Computed values

According to DFT (r2SCAN), Pd4Be3Si (space group Fd-3m) has a net moment of 0.00 μB per atom.
According to DFT (r2SCAN), Li3CuAl2O4F2 (space group P63/mmc) has a net moment of 0.00 μB per atom.
At the DFT (LDA) level, Lu2Sc4WN8 (space group C2/m) shows a net moment of 0.00 μB per atom.
At the DFT (r2SCAN) level, Ba3Ag(PF6)8 (space group F222) (remark: the magnetic order is undecided) shows a net moment of 0.02 μB per atom.
According to DFT (r2SCAN), AcZr2N3 (space group P63mc) has a net moment of 0.00 μB per atom.
At the DFT (r2SCAN) level, Na5VWS8 (space group P-4) shows a net moment of 0.00 μB per atom.
According to DFT (r2SCAN), Hf3Co2Si3 (space group Cmcm) (remark: the magnetic order is undecided) has a net moment of 0.16 μB per atom.
At the DFT (r2SCAN) level, Ta11Ru6Hg2 (space group Cmmm) shows a net moment of 0.00 μB per atom.
According to DFT (r2SCAN), Sc2RhIn (space group Fm-3m) has a net moment of 0.00 μB per atom.
At the DFT (r2SCAN) level, NiAs-type nickel antimonide shows a net moment of 0.00 μB per atom.
According to DFT (r2SCAN), CoReN2 (space group P-6) has a net moment of 0.00 μB per atom.
At the r2SCAN+D4 level, B2TeO6 (space group P-1) shows a net moment of 0.00 μB per atom.
According to r2SCAN+rVV10, LaOs2B2 (space group I4/mmm) has a net moment of 0.00 μB per atom.
According to DFT (r2SCAN), Mg26O25 (space group R-3) has a net moment of 0.00 μB per atom.
According to DFT (r2SCAN), bismuth monotelluride (space group R-3m) has a net moment of 0.00 μB per atom.
At the DFT (r2SCAN) level, Ce2AsO2 (space group P-3m1) (remark: the magnetic order is undecided) shows a net moment of 0.00 μB per atom.
At the r2SCAN+rVV10 level, HgSn9Se18 (space group R-3m) shows a net moment of 0.00 μB per atom.
At the r2SCAN+rVV10 level, Cs4PtSn9 (space group P2/c) shows a net moment of 0.00 μB per atom.
According to DFT (r2SCAN), LaNiSn3 (space group Cmmm) has a net moment of 0.00 μB per atom.
At the DFT (r2SCAN) level, Ni6IrSb (space group Fm-3m) (remark: the magnetic order is undecided) shows a net moment of 0.51 μB per atom.
At the DFT (r2SCAN) level, HfZr2N4 (space group Cmcm) shows a net moment of 0.00 μB per atom.
At the DFT (r2SCAN) level, B11C12N9 (space group Fmm2) shows a net moment of 0.00 μB per atom.
At the DFT (r2SCAN) level, MgPdTeO6 (space group P42nm) shows a net moment of 0.00 μB per atom.
At the r2SCAN+rVV10 level, ordered Mg0.5Cd0.5Se0.5S0.5 (space group P3m1) shows a net moment of 0.00 μB per atom.